Calculated properties

FeC₂N₂SeS in Cm | rVV10 (remark: not the ground state) | ΔE_mix vs. C2/m FeC₂N₂S₂ and C2/m FeC₂N₂Se₂: 1.640 meV atom⁻¹ | Hill-averaged Poisson ratio: 0.299